Simulation summary

Task: estimate the HSE06 result for AlGa₆AsSb₆ (space group Imm2).
Answer: calculated E_g 0.89 eV

Q: What does r2SCAN give for BaMgZrSe4 (space group P4/nbm) (+2.4% biaxial strain in the (001) plane)?
A: The lowest zone-center optical phonon frequency (negative if imaginary) is 36.49 1/cm, the mean high-frequency relative permittivity is 4.484, the direction-averaged n(0) is 2.117 and the optical anisotropy Δn (n_e − n_o) is -0.034.